First-principles data

Al on Si's site next to B on Si's site in diamond cubic Si [Fd-3m] (charge -1, spin 1/2, about C3v symmetry, nucleus: Si with 4 Si at 2.36 to 2.40 Å, 3.61 Å from the atom with the most spin, mean of 3 alike) was studied in HSE06 (remark: probably depends on the cell's size; the isotropic part lacks core polarization), where its ²⁹Si Fermi contact term equals -21.7 MHz and its silicon-29 dipolar hyperfine coupling constant (A∥ − A<sub>iso</sub>)/2 equals -6.86 MHz.